Calculated properties

| compound | symmetry | method | real permittivity ε′ at 633 nm | absorptive part ε2 of the complex permittivity for 633 nm light |
|---|---|---|---|---|
| SmAg2In | Fm-3m | r²SCAN | 2.1 | 22 |
| V5RhIr4 | P4/mmm | r²SCAN | 7.8 | 36 |
| Y2Pd3ZnGa4 | P-4m2 | r²SCAN | -10 | 10 |
| BaRu2BP | I4mm | r²SCAN | 5.3 | 11 |
| LaMnNiP2 | I-4m2 | r²SCAN | 3.8 | 17 |
| AgZn4 | Immm | r²SCAN | -29 | 17 |
| MoPd4Pt | P2/m | r²SCAN | -17 | 35 |
| La2Pt4ZnAs3 | P-4m2 | r²SCAN | 4.1 | 16 |
| Ag6Au5Ga | C2/m | r²SCAN | -16 | 4.7 |
| Ti3NbGa2C2 | P3m1 | r²SCAN | 6.4 | 20 |
| MgScNb2N4 | P2/m | r²SCAN | 0.93 | 2.1 |
| Ni2TiIn | P4/mmm | r²SCAN | 8.1 | 19 |
| PtCuAg | P3m1 | r²SCAN | -11 | 15 |
| Nb6IrSn | Pm-3 | r²SCAN | -6.7 | 31 |
| Ag6AuZn5 | Immm | r²SCAN | -14 | 6.2 |
| RhGeO4 | Cmmm | r²SCAN | 5.9 | 2.5 |
| K2In3Cl8 | C2/m | r2SCAN+rVV10 | 3.8 | 0.03 |
| Zr5Sn2Si2 | Cmce | r²SCAN | 4.3 | 16 |
| RaInP | Pnma | r2SCAN+rVV10 | 14 | 11 |
| ordered YMg0.5Zn0.5 | P4/mmm | r²SCAN | -1.7 | 19 |
| CuZnAl2 | R-3m | r²SCAN | -21 | 25 |
| TiCoPtAl | F-43m | r²SCAN | 20 | 17 |
| Sn6Se5S | C2/m | r2SCAN+rVV10 | 16 | 39 |
| NbBi2 | C2/m | r2SCAN+rVV10 | 16 | 28 |